Computed values

gaseous GaI3
functional: HSE06-D3(BJ)//r2SCAN+rVV10
remark: only r2SCAN+rVV10 has a lab check's verdict
E_dim per dimer (negative = bound): -0.96 eV